First-principles data

amorphous SiO₂ with 4.1×10¹⁴ OH/cm², reaction O-H* + Mo(NtBu)2(NMe2)2 → O-Mo(NtBu)2(NMe2)* + HNMe2 (Mo(NtBu)2(NMe2)2 = bis(tert-butylimido)bis(dimethylamido)molybdenum) at a full inhibitor layer of acetic acid (bound by AcOH + OH* → C2H3O2* + H2O; 3.4 per nm²), A = 1.45 nm², P = 10 Pa | transition-state theory on r2SCAN+rVV10 (remark: not checked against measurements; an unconfirmed saddle; one patch of a glass that a learned potential made; the separated products may be too high; the slab has a lower form; with estimated vibrations) | log10 of the net rate per site in s⁻¹, ignoring competing reactions (150 °C) -2.9 | log10 of the net rate per site in s⁻¹, ignoring competing reactions (250 °C) -3.6 | log10 of the net rate per site in s⁻¹, ignoring competing reactions (350 °C) -4.0